Simulation summary

NbVW2 [F-43m], Fe substituting for W (next to 4 V and 4 W), 6.25% Fe | HSE06 | density of states within about 0.4 eV of the Fermi level: 0.640 states/eV per atom